DFT results

| crystal | case | method | remark | quadrupole coupling C_Q of ¹⁷O [MHz] |
|---|---|---|---|---|
| low-density a-InGaZnO4 model with ρ = 4.75 g·cm⁻³ | O atom (bonded to 2 In and 2 Zn; 2.51 Å from the defect) at an O vacancy holding two H (charge +2; as one H on metal and a hydroxyl; the missing O was bonded to 1 In and 3 Zn; nearest metals Zn at 1.9 Å, In at 1.9 Å, Zn at 2.0 Å, Zn at 3.1 Å and Zn at 3.2 Å) | LAK on r2SCAN geometries | such values missed their lab check; a learned potential made the glass | -2.12 |